Relaxed structures from a DFT study of the reaction Co(CO)3(NO) → Co(CO)2(NO)* + CO (neutral ligand's displacement) on hydroxylated monoclinic HfO2(-111), with 2.3 terminal OH and 2.3 bridging OH per nm²

They can include metastable forms and reference structures, such as a clean host or a free molecule. Learned potentials proposed many of the starting structures, and made any amorphous part.

A slab (C3CoH12Hf36NO82), relaxed in r2SCAN+rVV10 with the first 45 atoms held:
135
Lattice="11.8704 0 0 -4.9449 11.0328 0 0 0 27.5" pbc="T T F"
H 5.751 0.775 6.004
H 0.148 4.439 6
H 6.411 8.122 6.001
O 6.536 0.742 6.556
O 0.933 4.409 6.553
O 7.196 8.091 6.554
H 7.313 2.317 6.789
H 1.708 5.995 6.787
H -3.897 9.674 6.787
O 7.827 3.063 7.194
O 2.221 6.74 7.193
O -3.384 10.418 7.194
O 10.59 0.437 7.717
O 4.985 4.115 7.717
O -0.62 7.793 7.717
O 4.18 0.523 7.891
O -1.425 4.201 7.891
O 4.84 7.878 7.891
O 1.743 1.992 8.309
Hf 9.5 2.307 8.263
O 8.008 5.67 8.308
Hf 3.895 5.984 8.263
O 2.403 9.348 8.307
Hf -1.71 9.662 8.263
Hf 6.26 0.164 8.485
O 8.253 0.694 8.528
Hf 3.756 2.563 8.468
Hf 0.655 3.841 8.484
O 2.648 4.372 8.528
Hf -1.849 6.241 8.467
Hf 6.92 7.519 8.484
O -2.957 8.05 8.527
Hf 4.416 9.918 8.467
Hf 0.508 0.409 8.787
Hf 6.774 4.087 8.787
Hf 1.168 7.764 8.787
O 5.817 2.115 9.188
O 0.213 5.793 9.187
O 6.478 9.47 9.187
O -0.555 2.245 9.378
O 5.71 5.923 9.378
O 0.105 9.6 9.378
O 8.502 3.201 9.728
O 2.897 6.879 9.728
O -2.708 10.556 9.728
O 3.7 2.77 10.44
O -1.904 6.443 10.433
O 4.357 10.12 10.432
O 6.611 0.153 10.789
O 1.012 3.825 10.794
O 7.273 7.502 10.783
O 0.205 0.304 10.94
O 6.471 3.976 10.94
O 0.864 7.652 10.938
Hf 5.486 1.983 11.304
Hf -0.11 5.652 11.295
Hf 6.152 9.331 11.292
Hf 5.997 5.953 11.543
Hf 0.392 9.633 11.544
O 4.224 0.414 11.618
Hf -0.268 2.282 11.563
O -1.38 4.091 11.609
O 4.883 7.767 11.613
O 9.626 1.681 11.683
O 4.021 5.357 11.682
O -1.584 9.038 11.675
Hf 8.518 3.495 11.751
Hf 2.905 7.17 11.752
Hf -2.701 10.854 11.751
Hf 8.36 0.115 11.979
Hf 2.761 3.793 12.002
Hf -2.847 7.477 11.977
O 2.427 9.146 12.349
O 1.766 1.796 12.362
O 8.038 5.471 12.35
O 7.24 1.953 12.511
O 1.63 5.625 12.514
O -3.976 9.309 12.495
O -1.051 6.681 12.843
O 5.208 10.357 12.838
O 4.55 2.997 12.87
O -0.284 2.557 13.598
O 5.991 6.221 13.57
O 0.38 9.892 13.576
O 8.825 3.532 13.933
O 3.193 7.207 13.919
O -2.407 10.87 13.913
O 2.43 3.659 14.102
O -3.18 7.35 14.066
O 3.073 11.001 14.071
Hf 1.464 1.68 14.512
Hf 7.739 5.366 14.494
Hf 2.13 9.036 14.508
O 6.259 8.742 14.736
O 5.603 1.396 14.776
Hf 7.6 1.922 14.774
O -0.015 5.071 14.781
Hf 1.983 5.605 14.813
Hf -1.111 6.901 14.803
Hf -3.621 9.283 14.794
Hf 5.154 10.56 14.798
Hf 4.492 3.208 14.853
O 0.242 0.088 15
O 6.526 3.774 14.98
Hf 5.002 7.148 15.026
O 0.903 7.451 15.009
Hf -0.603 10.823 15.036
Hf -1.262 3.472 15.096
O 9.667 1.533 15.364
O 4.062 5.262 15.401
O -1.549 8.928 15.415
O 3.254 1.641 15.565
O -2.354 5.386 15.556
O 3.922 9.019 15.573
O 0.444 2.697 16.106
O 6.679 6.392 16.101
O 1.078 10.067 16.102
H 0.957 3.441 16.516
H 7.2 7.156 16.474
H 1.597 10.817 16.491
O 7.36 1.336 16.729
O 1.725 5.007 16.745
O 7.965 8.673 16.724
H 8.201 1.195 17.172
H 2.532 4.954 17.264
H -3.105 8.635 17.254
O 5.059 3.268 17.402
O 9.715 3.457 17.543
C 5.971 3.621 18.002
C 8.762 3.769 18.109
Co 7.309 4.271 18.97
N 7.185 5.887 19.226
O 7.093 7.024 19.345
C 7.305 3.2 20.404
O 7.303 2.528 21.324

A slab (C3CoH12Hf36NO82), relaxed in r2SCAN+rVV10 with the first 45 atoms held:
135
Lattice="11.8704 0 0 -4.9449 11.0328 0 0 0 27.5" pbc="T T F"
H 5.751 0.775 6.004
H 0.148 4.439 6
H 6.411 8.122 6.001
O 6.536 0.742 6.556
O 0.933 4.409 6.553
O 7.196 8.091 6.554
H 7.313 2.317 6.789
H 1.708 5.995 6.787
H -3.897 9.674 6.787
O 7.827 3.063 7.194
O 2.221 6.74 7.193
O -3.384 10.418 7.194
O 10.59 0.437 7.717
O 4.985 4.115 7.717
O -0.62 7.793 7.717
O 4.18 0.523 7.891
O -1.425 4.201 7.891
O 4.84 7.878 7.891
O 1.743 1.992 8.309
Hf 9.5 2.307 8.263
O 8.008 5.67 8.308
Hf 3.895 5.984 8.263
O 2.403 9.348 8.307
Hf -1.71 9.662 8.263
Hf 6.26 0.164 8.485
O 8.253 0.694 8.528
Hf 3.756 2.563 8.468
Hf 0.655 3.841 8.484
O 2.648 4.372 8.528
Hf -1.849 6.241 8.467
Hf 6.92 7.519 8.484
O -2.957 8.05 8.527
Hf 4.416 9.918 8.467
Hf 0.508 0.409 8.787
Hf 6.774 4.087 8.787
Hf 1.168 7.764 8.787
O 5.817 2.115 9.188
O 0.213 5.793 9.187
O 6.478 9.47 9.187
O -0.555 2.245 9.378
O 5.71 5.923 9.378
O 0.105 9.6 9.378
O 8.502 3.201 9.728
O 2.897 6.879 9.728
O -2.708 10.556 9.728
O 3.7 2.769 10.439
O -1.905 6.443 10.433
O 4.357 10.119 10.432
O 6.612 0.152 10.788
O 1.011 3.826 10.793
O 7.273 7.501 10.784
O 0.205 0.303 10.939
O 6.471 3.976 10.94
O 0.864 7.652 10.938
Hf 5.487 1.982 11.303
Hf -0.111 5.653 11.295
Hf 6.152 9.331 11.292
Hf 5.997 5.953 11.544
Hf 0.392 9.632 11.544
O 4.225 0.414 11.619
Hf -0.269 2.281 11.562
O -1.381 4.091 11.61
O 4.884 7.767 11.617
O 9.625 1.681 11.682
O 4.02 5.357 11.679
O -1.584 9.038 11.675
Hf 8.517 3.496 11.752
Hf 2.905 7.17 11.752
Hf -2.7 10.854 11.751
Hf 8.36 0.115 11.979
Hf 2.76 3.794 11.999
Hf -2.848 7.476 11.978
O 2.427 9.145 12.35
O 1.766 1.797 12.361
O 8.037 5.47 12.353
O 7.239 1.954 12.511
O 1.63 5.626 12.513
O -3.975 9.309 12.495
O -1.052 6.681 12.844
O 5.209 10.36 12.836
O 4.553 3.002 12.866
O -0.284 2.555 13.597
O 5.986 6.21 13.573
O 0.38 9.891 13.575
O 8.82 3.531 13.934
O 3.193 7.203 13.921
O -2.407 10.873 13.914
O 2.43 3.66 14.098
O -3.182 7.347 14.068
O 3.076 11.001 14.071
Hf 1.466 1.68 14.511
Hf 7.738 5.363 14.5
Hf 2.128 9.035 14.509
O 6.257 8.741 14.725
O 5.601 1.394 14.766
Hf 7.6 1.919 14.777
Hf 4.496 3.208 14.844
O -0.015 5.07 14.779
Hf 1.983 5.603 14.814
Hf -1.113 6.899 14.805
Hf -3.621 9.284 14.792
Hf 5.154 10.559 14.798
O 0.241 0.09 14.996
O 6.524 3.771 15.002
Hf 5.002 7.148 15.027
O 0.902 7.45 15.007
Hf -0.602 10.822 15.036
Hf -1.261 3.47 15.094
O 9.665 1.537 15.37
O 4.061 5.259 15.408
O -1.551 8.926 15.41
O 3.258 1.646 15.567
O -2.354 5.381 15.561
O 3.923 9.018 15.573
O 0.445 2.697 16.103
O 6.681 6.398 16.103
O 1.075 10.064 16.099
H 0.956 3.441 16.516
H 7.196 7.168 16.472
H 1.597 10.817 16.485
O 7.348 1.303 16.718
O 1.72 5.009 16.746
O 7.95 8.687 16.718
H 8.177 1.171 17.186
H 2.525 4.962 17.269
H -3.143 8.651 17.281
O 5.025 3.242 17.46
O 9.77 3.468 17.582
N 5.939 3.617 18.063
C 8.792 3.743 18.122
Co 7.252 4.122 18.888
C 7.381 5.891 19.16
O 7.457 7.014 19.326
C 7.465 3.467 20.538
O 7.583 3.023 21.581

A slab (C3CoH12Hf36NO82), relaxed in r2SCAN+rVV10 with the first 45 atoms held:
135
Lattice="11.8704 0 0 -4.9449 11.0328 0 0 0 27.5" pbc="T T F"
H 5.751 0.775 6.004
H 0.148 4.439 6
H 6.411 8.122 6.001
O 6.536 0.742 6.556
O 0.933 4.409 6.553
O 7.196 8.091 6.554
H 7.313 2.317 6.789
H 1.708 5.995 6.787
H -3.897 9.674 6.787
O 7.827 3.063 7.194
O 2.221 6.74 7.193
O -3.384 10.418 7.194
O 10.59 0.437 7.717
O 4.985 4.115 7.717
O -0.62 7.793 7.717
O 4.18 0.523 7.891
O -1.425 4.201 7.891
O 4.84 7.878 7.891
O 1.743 1.992 8.309
Hf 9.5 2.307 8.263
O 8.008 5.67 8.308
Hf 3.895 5.984 8.263
O 2.403 9.348 8.307
Hf -1.71 9.662 8.263
Hf 6.26 0.164 8.485
O 8.253 0.694 8.528
Hf 3.756 2.563 8.468
Hf 0.655 3.841 8.484
O 2.648 4.372 8.528
Hf -1.849 6.241 8.467
Hf 6.92 7.519 8.484
O -2.957 8.05 8.527
Hf 4.416 9.918 8.467
Hf 0.508 0.409 8.787
Hf 6.774 4.087 8.787
Hf 1.168 7.764 8.787
O 5.817 2.115 9.188
O 0.213 5.793 9.187
O 6.478 9.47 9.187
O -0.555 2.245 9.378
O 5.71 5.923 9.378
O 0.105 9.6 9.378
O 8.502 3.201 9.728
O 2.897 6.879 9.728
O -2.708 10.556 9.728
O 3.7 2.773 10.439
O -1.904 6.448 10.434
O 4.358 10.118 10.431
O 6.611 0.152 10.787
O 1.012 3.827 10.794
O 7.276 7.501 10.785
O 0.206 0.304 10.94
O 6.471 3.976 10.94
O 0.863 7.652 10.939
Hf 5.484 1.983 11.304
Hf -0.112 5.654 11.296
Hf 6.155 9.329 11.29
Hf 5.997 5.953 11.542
Hf 0.391 9.634 11.545
O 4.222 0.415 11.614
Hf -0.267 2.282 11.562
O -1.38 4.09 11.607
O 4.885 7.767 11.614
O 9.626 1.679 11.682
Hf 8.519 3.492 11.75
O 4.022 5.357 11.682
O -1.584 9.039 11.682
Hf 2.905 7.17 11.751
Hf -2.702 10.854 11.753
Hf 8.358 0.114 11.975
Hf 2.761 3.793 12.002
Hf -2.848 7.478 11.986
O 8.041 5.469 12.349
O 2.429 9.145 12.347
O 1.766 1.798 12.361
O 7.239 1.952 12.508
O 1.631 5.627 12.515
O -3.977 9.309 12.5
O -1.058 6.676 12.848
O 5.209 10.354 12.832
O 4.551 2.997 12.87
O -0.283 2.555 13.598
O 5.994 6.218 13.57
O 0.394 9.913 13.572
O 8.826 3.526 13.928
O 3.2 7.209 13.918
O -2.411 10.882 13.917
O 2.433 3.661 14.103
O -3.195 7.344 14.082
O 3.077 11.003 14.068
Hf 1.466 1.681 14.514
Hf 7.748 5.357 14.486
Hf 2.129 9.038 14.508
O 5.604 1.397 14.777
Hf 7.6 1.921 14.774
O -0.008 5.065 14.785
Hf 1.986 5.604 14.816
Hf -1.111 6.898 14.809
O 6.259 8.745 14.756
Hf -3.603 9.288 14.81
Hf 5.154 10.563 14.787
Hf 4.494 3.208 14.854
O 0.239 0.089 15.004
O 6.528 3.775 14.982
Hf 5.002 7.149 15.016
O 0.909 7.45 15.001
Hf -0.602 10.822 15.038
Hf -1.26 3.471 15.097
O -1.529 8.912 15.345
O 9.667 1.533 15.369
O 4.069 5.266 15.405
O 3.257 1.644 15.566
O -2.352 5.372 15.554
O 3.922 9.024 15.576
O 0.443 2.695 16.111
O 6.693 6.394 16.107
O 1.078 10.066 16.101
H 0.957 3.439 16.52
H 7.247 7.121 16.471
H 1.596 10.814 16.494
O 7.36 1.336 16.73
O 1.732 5.003 16.746
O -3.784 8.838 16.777
H 8.204 1.2 17.17
H 2.538 4.951 17.267
H 7.335 9.149 17.289
O 5.06 3.263 17.403
O 9.712 3.46 17.562
C 5.969 3.623 18.004
C 8.759 3.781 18.122
Co 7.298 4.288 18.971
N 7.15 5.906 19.199
O 7.024 7.043 19.288
C 7.294 3.226 20.412
O 7.29 2.559 21.336

A slab (C3CoH12Hf36NO82), relaxed in r2SCAN+rVV10 with the first 45 atoms held:
135
Lattice="11.8704 0 0 -4.9449 11.0328 0 0 0 27.5" pbc="T T F"
H 5.751 0.775 6.004
H 0.148 4.439 6
H 6.411 8.122 6.001
O 6.536 0.742 6.556
O 0.933 4.409 6.553
O 7.196 8.091 6.554
H 7.313 2.317 6.789
H 1.708 5.995 6.787
H -3.897 9.674 6.787
O 7.827 3.063 7.194
O 2.221 6.74 7.193
O -3.384 10.418 7.194
O 10.59 0.437 7.717
O 4.985 4.115 7.717
O -0.62 7.793 7.717
O 4.18 0.523 7.891
O -1.425 4.201 7.891
O 4.84 7.878 7.891
O 1.743 1.992 8.309
Hf 9.5 2.307 8.263
O 8.008 5.67 8.308
Hf 3.895 5.984 8.263
O 2.403 9.348 8.307
Hf -1.71 9.662 8.263
Hf 6.26 0.164 8.485
O 8.253 0.694 8.528
Hf 3.756 2.563 8.468
Hf 0.655 3.841 8.484
O 2.648 4.372 8.528
Hf -1.849 6.241 8.467
Hf 6.92 7.519 8.484
O -2.957 8.05 8.527
Hf 4.416 9.918 8.467
Hf 0.508 0.409 8.787
Hf 6.774 4.087 8.787
Hf 1.168 7.764 8.787
O 5.817 2.116 9.188
O 0.213 5.793 9.187
O 6.478 9.47 9.187
O -0.556 2.245 9.378
O 5.71 5.923 9.378
O 0.104 9.6 9.378
O 8.502 3.201 9.728
O 2.897 6.879 9.728
O -2.708 10.556 9.728
O 3.7 2.765 10.434
O -1.908 6.443 10.432
O 4.36 10.125 10.438
O 6.617 0.148 10.792
O 1.008 3.824 10.784
O 7.272 7.507 10.789
O 0.205 0.298 10.94
O 6.47 3.975 10.938
O 0.865 7.658 10.939
Hf 5.494 1.975 11.296
Hf -0.114 5.653 11.293
Hf 6.146 9.338 11.303
Hf -0.269 2.276 11.543
Hf 5.997 5.955 11.544
O 4.225 0.413 11.61
O -1.382 4.09 11.614
O 4.884 7.769 11.618
Hf 0.392 9.636 11.56
O 9.626 1.68 11.681
O 4.021 5.36 11.674
O -1.585 9.036 11.681
Hf 8.51 3.493 11.752
Hf 2.904 7.175 11.751
Hf -2.693 10.851 11.751
Hf 8.366 0.115 12
Hf 2.757 3.798 11.979
Hf -2.85 7.47 11.98
O 1.773 1.793 12.351
O 8.033 5.469 12.35
O 2.427 9.151 12.36
O 7.235 1.948 12.513
O 1.629 5.63 12.496
O -3.971 9.308 12.51
O 4.553 3.004 12.845
O -1.057 6.681 12.84
O 5.209 10.353 12.867
O -0.275 2.542 13.571
O 5.986 6.215 13.576
O 0.375 9.907 13.594
O 8.798 3.529 13.919
O 3.197 7.192 13.913
O -2.388 10.886 13.929
O 2.425 3.669 14.07
O -3.188 7.327 14.073
O 3.089 11.014 14.099
Hf 1.473 1.686 14.497
Hf 7.734 5.359 14.509
Hf 2.125 9.034 14.51
O -0.008 5.066 14.735
O 5.591 1.394 14.776
Hf 7.588 1.927 14.811
Hf 4.493 3.22 14.806
Hf 1.984 5.605 14.796
Hf -1.112 6.884 14.801
O 6.26 8.751 14.77
Hf -3.612 9.279 14.776
Hf 5.15 10.563 14.849
O 0.257 0.096 14.982
Hf -1.264 3.471 15.026
O 6.507 3.774 15.007
Hf 5.002 7.145 15.036
O 0.901 7.444 15.001
Hf -0.601 10.827 15.089
O 9.666 1.584 15.399
O 4.056 5.249 15.412
O -1.547 8.899 15.379
O 3.251 1.697 15.562
O -2.343 5.342 15.573
O 3.914 8.996 15.564
O 0.412 2.714 16.102
O 6.682 6.389 16.1
O 1.106 10.053 16.1
H 0.931 3.48 16.475
H 7.201 7.14 16.49
H 1.617 10.798 16.512
O 7.328 1.33 16.743
O 1.695 4.995 16.722
O -3.869 8.684 16.723
H -3.043 8.579 17.204
H 8.132 1.279 17.266
H 2.486 4.959 17.267
O 5.71 10.634 17.422
O -1.309 10.85 17.629
C 6.665 10.95 17.973
N 2.626 0.105 18.134
Co 1.198 0.442 18.839
C 0.81 2.172 19.125
O 0.578 3.271 19.305
C -4.018 10.759 20.452
O -4.168 10.278 21.473

A slab (C2CoH12Hf36NO81), relaxed in r2SCAN+rVV10 with the first 45 atoms held:
133
Lattice="11.8704 0 0 -4.9449 11.0328 0 0 0 27.5" pbc="T T F"
H 5.751 0.775 6.004
H 0.148 4.439 6
H 6.411 8.122 6.001
O 6.536 0.742 6.556
O 0.933 4.409 6.553
O 7.196 8.091 6.554
H 7.313 2.317 6.789
H 1.708 5.995 6.787
H -3.897 9.674 6.787
O 7.827 3.063 7.194
O 2.221 6.74 7.193
O -3.384 10.418 7.194
O 10.59 0.437 7.717
O 4.985 4.115 7.717
O -0.62 7.793 7.717
O 4.18 0.523 7.891
O -1.425 4.201 7.891
O 4.84 7.878 7.891
O 1.743 1.992 8.309
Hf 9.5 2.307 8.263
O 8.008 5.67 8.308
Hf 3.895 5.984 8.263
O 2.403 9.348 8.307
Hf -1.71 9.662 8.263
Hf 6.26 0.164 8.485
O 8.253 0.694 8.528
Hf 3.756 2.563 8.468
Hf 0.655 3.841 8.484
O 2.648 4.372 8.528
Hf -1.849 6.241 8.467
Hf 6.92 7.519 8.484
O -2.957 8.05 8.527
Hf 4.416 9.918 8.467
Hf 0.508 0.409 8.787
Hf 6.774 4.087 8.787
Hf 1.168 7.764 8.787
O 5.817 2.115 9.188
O 0.213 5.793 9.187
O 6.478 9.47 9.187
O -0.555 2.245 9.378
O 5.71 5.923 9.378
O 0.105 9.6 9.378
O 8.502 3.201 9.728
O 2.897 6.879 9.728
O -2.708 10.556 9.728
O 3.696 2.76 10.436
O -1.907 6.445 10.434
O 4.36 10.12 10.434
O 6.611 0.147 10.788
O 1.006 3.825 10.785
O 7.274 7.505 10.79
O 0.204 0.298 10.936
O 6.47 3.976 10.938
O 0.865 7.654 10.94
Hf 5.492 1.976 11.296
Hf -0.115 5.655 11.295
Hf 6.153 9.334 11.298
Hf -0.273 2.276 11.538
Hf 5.998 5.954 11.546
O 4.227 0.413 11.628
O -1.383 4.09 11.62
O 4.888 7.768 11.62
Hf 0.393 9.632 11.562
O 9.621 1.68 11.671
O 4.021 5.358 11.67
O -1.583 9.038 11.682
Hf 8.508 3.493 11.753
Hf 2.907 7.172 11.75
Hf -2.693 10.849 11.753
Hf 8.359 0.116 11.985
Hf 2.756 3.798 11.981
Hf -2.849 7.473 11.988
O 1.759 1.792 12.35
O 2.436 9.148 12.35
O 8.036 5.469 12.354
O 7.231 1.948 12.508
O 1.632 5.627 12.501
O -3.966 9.314 12.507
O 4.559 3.017 12.847
O -1.057 6.682 12.844
O 5.211 10.365 12.846
O -0.297 2.521 13.573
O 5.982 6.2 13.578
O 0.387 9.878 13.595
O 8.792 3.518 13.923
O 3.202 7.192 13.918
O -2.398 10.908 13.949
O 2.426 3.652 14.073
O -3.192 7.326 14.081
O 3.084 11.011 14.081
Hf 1.43 1.683 14.488
Hf 7.737 5.36 14.511
Hf 2.132 9.023 14.507
O -0.011 5.054 14.725
O 6.261 8.743 14.729
O 5.568 1.394 14.763
Hf 7.582 1.915 14.809
Hf 4.507 3.239 14.808
Hf 1.982 5.596 14.8
Hf -1.11 6.88 14.808
Hf -3.613 9.279 14.809
Hf 5.15 10.562 14.81
O 0.235 0.092 15.004
Hf -1.273 3.467 15.04
O 6.507 3.771 15.01
Hf 5.01 7.149 15.036
O 0.906 7.43 15.004
Hf -0.597 10.806 15.09
O 9.659 1.565 15.404
O 4.058 5.245 15.406
O -1.543 8.893 15.361
O 3.224 1.709 15.6
O -2.342 5.333 15.572
O 3.932 9.011 15.567
O 0.411 2.716 16.085
O 6.685 6.392 16.097
O 1.127 10.034 16.084
H 0.927 3.478 16.475
H 7.2 7.137 16.505
H 1.62 10.777 16.518
O 7.314 1.32 16.73
O 1.694 4.969 16.716
O -3.897 8.699 16.728
H 8.096 1.299 17.288
H 2.469 4.926 17.283
H -3.135 8.667 17.314
Co 3.557 1.345 17.54
C -1.271 10.669 17.899
N 4.796 2.175 18.219
C 2.017 1.663 18.368
O -1.233 9.643 18.423
O 5.569 2.61 18.956
O 1.114 1.809 19.052

A slab (C2CoH12Hf36NO81, net moment 2 μB), relaxed in r2SCAN+rVV10 with the first 45 atoms held:
133
Lattice="11.8704 0 0 -4.9449 11.0328 0 0 0 27.5" pbc="T T F"
H 5.751 0.775 6.004
H 0.148 4.439 6
H 6.411 8.122 6.001
O 6.536 0.742 6.556
O 0.933 4.409 6.553
O 7.196 8.091 6.554
H 7.313 2.317 6.789
H 1.708 5.995 6.787
H -3.897 9.674 6.787
O 7.827 3.063 7.194
O 2.221 6.74 7.193
O -3.384 10.418 7.194
O 10.59 0.437 7.717
O 4.985 4.115 7.717
O -0.62 7.793 7.717
O 4.18 0.523 7.891
O -1.425 4.201 7.891
O 4.84 7.878 7.891
O 1.743 1.992 8.309
Hf 9.5 2.307 8.263
O 8.008 5.67 8.308
Hf 3.895 5.984 8.263
O 2.403 9.348 8.307
Hf -1.71 9.662 8.263
Hf 6.26 0.164 8.485
O 8.253 0.694 8.528
Hf 3.756 2.563 8.468
Hf 0.655 3.841 8.484
O 2.648 4.372 8.528
Hf -1.849 6.241 8.467
Hf 6.92 7.519 8.484
O -2.957 8.05 8.527
Hf 4.416 9.918 8.467
Hf 0.508 0.409 8.787
Hf 6.774 4.087 8.787
Hf 1.168 7.764 8.787
O 5.817 2.115 9.188
O 0.213 5.793 9.187
O 6.478 9.47 9.187
O -0.555 2.245 9.378
O 5.71 5.923 9.378
O 0.105 9.6 9.378
O 8.502 3.201 9.728
O 2.897 6.879 9.728
O -2.708 10.556 9.728
O 3.697 2.767 10.438
O -1.905 6.445 10.434
O 4.359 10.122 10.433
O 6.61 0.15 10.789
O 1.011 3.827 10.79
O 7.274 7.504 10.787
O 0.203 0.299 10.936
O 6.471 3.977 10.94
O 0.865 7.652 10.941
Hf 5.485 1.982 11.308
Hf -0.111 5.653 11.296
Hf 6.152 9.333 11.296
Hf -0.271 2.279 11.535
Hf 5.999 5.955 11.546
O 4.224 0.412 11.622
O -1.382 4.092 11.614
O 4.885 7.769 11.615
Hf 0.393 9.633 11.553
O 9.622 1.682 11.67
O 4.023 5.359 11.678
O -1.584 9.035 11.677
Hf 8.509 3.494 11.752
Hf 2.908 7.172 11.75
Hf -2.696 10.846 11.751
Hf 8.359 0.119 11.982
Hf 2.768 3.792 11.998
Hf -2.848 7.473 11.985
O 2.431 9.15 12.348
O 1.76 1.792 12.351
O 8.038 5.473 12.355
O 7.234 1.949 12.509
O 1.635 5.624 12.51
O -3.972 9.308 12.503
O -1.054 6.682 12.847
O 5.209 10.363 12.845
O 4.553 3.004 12.867
O -0.296 2.53 13.57
O 5.99 6.222 13.575
O 0.379 9.879 13.588
O 8.8 3.523 13.92
O 3.201 7.204 13.916
O -2.403 10.886 13.928
O 2.428 3.647 14.098
O -3.18 7.337 14.084
O 3.081 11.013 14.078
Hf 1.431 1.676 14.479
Hf 7.737 5.364 14.508
Hf 2.134 9.03 14.504
O -0.011 5.062 14.736
O 6.261 8.753 14.739
O 5.569 1.393 14.771
Hf 7.578 1.921 14.801
Hf 1.983 5.604 14.798
Hf -1.109 6.884 14.81
Hf -3.615 9.282 14.808
Hf 5.148 10.567 14.808
Hf 4.5 3.241 14.864
O 0.234 0.096 15.002
Hf -1.273 3.47 15.037
O 6.51 3.777 14.981
Hf 5.01 7.156 15.035
O 0.905 7.44 15.005
Hf -0.596 10.804 15.071
O 9.659 1.569 15.4
O 4.057 5.265 15.398
O -1.543 8.907 15.4
O 3.204 1.644 15.595
O -2.343 5.338 15.573
O 3.929 9.018 15.567
O 0.415 2.716 16.084
O 6.686 6.395 16.094
O 1.121 10.046 16.084
H 0.929 3.485 16.461
H 7.199 7.135 16.51
H 1.625 10.795 16.5
O 7.323 1.315 16.726
O 1.702 4.979 16.72
O -3.897 8.717 16.738
H 8.117 1.286 17.266
H 2.487 4.936 17.273
H -3.116 8.672 17.296
N 4.784 2.927 17.408
Co 3.621 1.592 17.583
C -1.028 10.903 18.006
O 5.496 3.614 18.055
C 2.045 1.886 18.411
O -0.901 9.929 18.599
O 1.128 2.04 19.071

A slab (C2CoH12Hf36NO81), relaxed in r2SCAN+rVV10 with the first 45 atoms held:
133
Lattice="11.8704 0 0 -4.9449 11.0328 0 0 0 27.5" pbc="T T F"
H 5.751 0.775 6.004
H 0.148 4.439 6
H 6.411 8.122 6.001
O 6.536 0.742 6.556
O 0.933 4.409 6.553
O 7.196 8.091 6.554
H 7.313 2.317 6.789
H 1.708 5.995 6.787
H -3.897 9.674 6.787
O 7.827 3.063 7.194
O 2.221 6.74 7.193
O -3.384 10.418 7.194
O 10.59 0.437 7.717
O 4.985 4.115 7.717
O -0.62 7.793 7.717
O 4.18 0.523 7.891
O -1.425 4.201 7.891
O 4.84 7.878 7.891
O 1.743 1.992 8.309
Hf 9.5 2.307 8.263
O 8.008 5.67 8.308
Hf 3.895 5.984 8.263
O 2.403 9.348 8.307
Hf -1.71 9.662 8.263
Hf 6.26 0.164 8.485
O 8.253 0.694 8.528
Hf 3.756 2.563 8.468
Hf 0.655 3.841 8.484
O 2.648 4.372 8.528
Hf -1.849 6.241 8.467
Hf 6.92 7.519 8.484
O -2.957 8.05 8.527
Hf 4.416 9.918 8.467
Hf 0.508 0.409 8.787
Hf 6.774 4.087 8.787
Hf 1.168 7.764 8.787
O 5.817 2.115 9.188
O 0.213 5.793 9.187
O 6.478 9.47 9.187
O -0.555 2.245 9.378
O 5.71 5.923 9.378
O 0.105 9.6 9.378
O 8.502 3.201 9.728
O 2.897 6.879 9.728
O -2.708 10.556 9.728
O 3.698 2.765 10.438
O -1.906 6.445 10.435
O 4.359 10.12 10.434
O 6.611 0.149 10.789
O 1.009 3.826 10.788
O 7.274 7.503 10.788
O 0.203 0.298 10.936
O 6.472 3.977 10.94
O 0.865 7.653 10.94
Hf 5.488 1.979 11.303
Hf -0.113 5.655 11.296
Hf 6.152 9.333 11.296
Hf -0.272 2.278 11.535
Hf 5.999 5.955 11.547
O 4.225 0.412 11.622
O -1.382 4.091 11.617
O 4.886 7.768 11.618
Hf 0.393 9.633 11.555
O 9.622 1.682 11.67
O 4.022 5.358 11.675
O -1.583 9.035 11.678
Hf 8.509 3.495 11.753
Hf 2.907 7.172 11.75
Hf -2.694 10.846 11.753
Hf 8.36 0.119 11.982
Hf 2.762 3.796 11.991
Hf -2.849 7.473 11.987
O 1.76 1.791 12.349
O 2.431 9.149 12.348
O 8.038 5.472 12.357
O 7.234 1.95 12.508
O 1.634 5.625 12.505
O -3.97 9.308 12.503
O -1.055 6.684 12.847
O 5.21 10.363 12.844
O 4.554 3.009 12.859
O -0.296 2.527 13.571
O 5.989 6.211 13.577
O 0.377 9.88 13.591
O 8.798 3.522 13.923
O 3.202 7.197 13.916
O -2.4 10.889 13.934
O 2.424 3.649 14.088
O -3.179 7.337 14.087
O 3.084 11.011 14.077
Hf 1.427 1.678 14.476
Hf 7.737 5.361 14.513
Hf 2.135 9.026 14.502
O -0.012 5.06 14.731
O 6.261 8.749 14.733
O 5.578 1.39 14.76
Hf 7.583 1.916 14.806
Hf 4.505 3.235 14.838
Hf 1.984 5.6 14.8
Hf -1.108 6.884 14.812
Hf -3.615 9.283 14.81
Hf 5.149 10.564 14.808
O 0.234 0.095 14.995
Hf -1.272 3.469 15.04
O 6.511 3.772 15.002
Hf 5.011 7.152 15.037
O 0.905 7.437 14.999
Hf -0.589 10.802 15.083
O 9.661 1.567 15.4
O 4.059 5.254 15.398
O -1.543 8.91 15.41
O 3.228 1.657 15.569
O -2.341 5.337 15.574
O 3.931 9.013 15.565
O 0.416 2.713 16.084
O 6.686 6.394 16.095
O 1.128 10.039 16.078
H 0.932 3.476 16.469
H 7.197 7.134 16.513
H 1.636 10.779 16.504
O 7.32 1.302 16.726
O 1.697 4.986 16.719
O 7.962 8.717 16.735
H 8.099 1.286 17.288
H 2.479 4.93 17.274
H -3.136 8.691 17.306
Co 3.596 1.778 17.511
C 4.925 2.915 17.808
C 4.32 0.286 18.116
O 5.703 3.608 18.286
N 2.305 2.129 18.45
O -0.225 10.484 18.795
O 1.573 2.341 19.316
